First-principles data

1. monoclinic gallia, Cr substitutional on Ga, charge 0, spin 3/2, on the Ga site with 6 O at a mean 2.00 Å, about Cs symmetry: PBEsol on HSE06 geometries net spin on all the Cr atoms 2.77 electrons, net spin on all the Ga atoms 0.05 electrons, net spin on all the O atoms 0.17 electrons
2. low quartz (silicon dioxide), Cr substitutional on Si, charge -2, spin 2, about C2 symmetry: DD-PBE0 on HSE06 geometries net spin on all the Cr atoms 3.71 electrons, net spin on all the O atoms 0.27 electrons, net spin on all the Si atoms 0.02 electrons